Simulation summary

NaCd4As3 (R-3m), (11-20) surface, 11.1 Å film
functional: r2SCAN
ionization potential: 4.60 eV